{"compound": "orthorhombic F6 Ge1 K1 Na1", "space_group": "Pnma, no. 62", "method": "hybrid DFT (HSE06)", "calculated band gap [eV]": 8.63}
{"compound": "rhombohedral Al1 Po1 Si1", "space_group": "R-3m, no. 166", "method": "hybrid DFT (HSE06)", "calculated band gap [eV]": 1.33}